Computed values

According to a collision-limit estimate on CCSD(T)//PBE0-D3(BJ), the gas-phase reaction HfCl4(NH3) → HfCl4 + NH3 (remark: not checked against measurements) has a log₁₀ of the upper-bound high-pressure-limit rate coefficient in s⁻¹ at 200 °C of 6.5, a log₁₀ of the upper-bound high-pressure-limit rate coefficient in s⁻¹ at 300 °C of 8.3 and a log₁₀ of the upper-bound high-pressure-limit rate coefficient in s⁻¹ at 400 °C of 9.5.

According to a collision-limit estimate on ωB97M-V//PBE0-D3(BJ), the gas-phase reaction Ti(MeCp)Me3 → Ti(MeCp)Me2 + Me (remark: not checked against measurements) has a log₁₀ of the upper-bound high-pressure-limit rate coefficient in s⁻¹ at 200 °C of -6.1, a log₁₀ of the upper-bound high-pressure-limit rate coefficient in s⁻¹ at 300 °C of -1.8 and a log₁₀ of the upper-bound high-pressure-limit rate coefficient in s⁻¹ at 400 °C of 1.2.

At the a collision-limit estimate on ωB97M(2)//PBE0-D3(BJ) level, the gas-phase reaction CdCl2 → CdCl + Cl (remark: not checked against measurements) shows a log₁₀ of the upper-bound high-pressure-limit rate coefficient in s⁻¹ at 200 °C of -24.7, a log₁₀ of the upper-bound high-pressure-limit rate coefficient in s⁻¹ at 300 °C of -17.4 and a log₁₀ of the upper-bound high-pressure-limit rate coefficient in s⁻¹ at 400 °C of -12.3.

At the a collision-limit estimate on ωB97M(2)//PBE0-D3(BJ) level, the gas-phase reaction AlEt3(NH2Me) → AlEt3 + MeNH2 (remark: not checked against measurements) shows a log₁₀ of the upper-bound high-pressure-limit rate coefficient in s⁻¹ at 200 °C of 6.1, a log₁₀ of the upper-bound high-pressure-limit rate coefficient in s⁻¹ at 300 °C of 8.3 and a log₁₀ of the upper-bound high-pressure-limit rate coefficient in s⁻¹ at 400 °C of 9.7.